First-principles data

tetragonal SrTiO$_{3}$ (I4/mcm, No. 140), vacancy on the Sr sublattice next to the H interstitial (V$_\text{Sr}$–H$_\text{i}$), charge -1, atom: Sr with 12 O at 2.67 to 2.86 Å, 3.9 Å from the defect
functional: r2SCAN
ground-state Bader charge of Sr: 1.63 e
defect-induced change in the Bader charge on strontium: 0.00 e